Crystal	System	Theory	Remark	Interlayer binding energy (per interface) [meV/Å²]
4-layer stack of BN in Ab Ba Ab Ba stacking	sites lettered from the bottom, anions in capitals	rev-vdW-DF2	not checked against measurements; this method probably binds layers somewhat too strongly	21.01
MoSe2 5-layer with stacking sequence AbA/BcB/CaC/BcB/CaC	sites lettered from the bottom, anions in capitals	DFT-LDA	not checked against measurements; the LDA lacks long-range dispersion	12.86